Simulation summary

## Li₂PtGa (F4̄3m)
PBEsol + Boltzmann transport with electron-phonon scattering results
remark: the same calculation in r2SCAN missed its lab check
phonon contribution to the electrical resistivity at 295 K: 8.27 μΩ-cm
electron mean free path λ at 295 K, from the ρλ product and the phonon-limited resistivity: 10.3 nm

## Ti₂InC (P6₃/mmc)
r2SCAN + Boltzmann transport results
remark: this method missed its lab check
electrical resistivity due to phonon scattering at 295 K, current along a: 8.54 μΩ-cm
c-axis phonon-limited resistivity at 295 K: 41.9 μΩ-cm
direction-averaged phonon-limited resistivity at 295 K: 11.6 μΩ-cm

## PtAg3 (Pm-3m)
r2SCAN+SOC + Boltzmann transport results
remark: the same calculation in r2SCAN missed its lab check
phonon contribution to the electrical resistivity at 295 K: 2.90 μΩ-cm
phonon contribution to the electrical resistivity at 373 K: 3.68 μΩ-cm
phonon contribution to the electrical resistivity at 673 K: 6.64 μΩ-cm

## Li₂MgIn (Fm3̄m)
r2SCAN + Boltzmann transport results
remark: this method missed its lab check
phonon contribution to the electrical resistivity at 295 K: 8.77 μΩ-cm
phonon contribution to the electrical resistivity at 373 K: 11.4 μΩ-cm
phonon contribution to the electrical resistivity at 673 K: 21.2 μΩ-cm

## CoPdO₂ delafossite
r2SCAN + Boltzmann transport with electron-phonon scattering results
remark: this method missed its lab check
electrical resistivity due to phonon scattering at 295 K, current along a: 3.18 μΩ-cm
c-axis phonon-limited resistivity at 295 K: 947 μΩ-cm
295 K lattice-scattering resistivity ρ_ph (harmonic mean over the three principal axes): 4.76 μΩ-cm
electron mean free path λ at 295 K, from the ρλ product and the phonon-limited resistivity: 48.3 nm

## LuPb₃ (Pm3̄m)
r2SCAN + Boltzmann transport with electron-phonon scattering results
remark: this method missed its lab check; the phonons aren't converged
phonon contribution to the electrical resistivity at 295 K: 31.9 μΩ-cm
electron mean free path λ at 295 K, from the ρλ product and the phonon-limited resistivity: 3.11 nm

## D023 Al₃Zr (I4/mmm), D023 structure
RPBE + Boltzmann transport results
remark: the same calculation in r2SCAN missed its lab check
electrical resistivity due to phonon scattering at 295 K, current along a: 9.01 μΩ-cm
c-axis phonon-limited resistivity at 295 K: 18.4 μΩ-cm
direction-averaged phonon-limited resistivity at 295 K: 10.8 μΩ-cm

## NiAs-type PtBi
r2SCAN + Boltzmann transport results
remark: this method missed its lab check
electrical resistivity due to phonon scattering at 295 K, current along a: 10.2 μΩ-cm
c-axis phonon-limited resistivity at 295 K: 15.0 μΩ-cm
direction-averaged phonon-limited resistivity at 295 K: 11.4 μΩ-cm